DFT results

Within r2SCAN, 4H-SiC (P63mc) with Mg on 1.56% of the Si sites (7.6×10²⁰ cm⁻³) (periodic array of neutral dopants, site beside 4 C (quasi-cubic), at the undoped r2SCAN lattice, site symmetry 3m, no spin-orbit coupling) (remark: not checked against measurements; another form is close in energy, and other methods may prefer it; one dopant per cell can't show mixed charge states) is found to have a number of free charge carriers in the host bands per impurity atom of 0.00. the gas-phase ligand-exchange reaction ZrF4 + SiCl4 → ZrClF3 + SiCl3F was studied in ωB97X-D3(BJ), where its new Zr–Cl bond length in the first product equals 2.34 angstrom, its MBO of the newly formed Zr–Cl bond in product 1 equals 1.04, its Hirshfeld charge of Zr in the first product equals 0.96 e, its length of the newly formed Si–F bond in the second product equals 1.58 angstrom, its MBO(Si–F) for the new bond in the second product equals 1.18 and its q_Hirshfeld(Si) in product 2 equals 0.42 e. Within r2SCAN with a full core hole, an O atom (neighbours Ga at 1.82 Å (which has 4 O), In at 2.08 Å (4 O), In at 2.17 Å (5 O); 2.42 Å from the defect) at an O vacancy (charge +2; the missing O was bonded to 3 In and 1 Ga; nearest metals Ga at 2.2 Å, In at 2.3 Å, In at 2.8 Å and Ga at 3.9 Å) in a-In–Ga–Zn–O with cation ratio In:Ga:Zn = 10:1:1 (smeared by 1 eV, energy axis anchored to the peak position measured for ZnO) (remark: not checked against measurements; a learned potential made the glass; includes a lasting rearrangement of the glass) is found to have a X-ray absorption cross-section σ at O K-edge peak 1 of 2 of 0.92 Mb and an O K-edge XAS peak cross-section (peak 2 of 2) of 0.88 Mb. Within RPBE//rev-vdW-DF2, CH3CNCH2/NiSi(010) (Ni/Si-terminated, axis convention b < a < c) (remark: the same calculation in rev-vdW-DF2 missed its lab check) is found to have a ΔE_form with CH4, NH3 and H2 gases as the energy reference of 3.78 eV.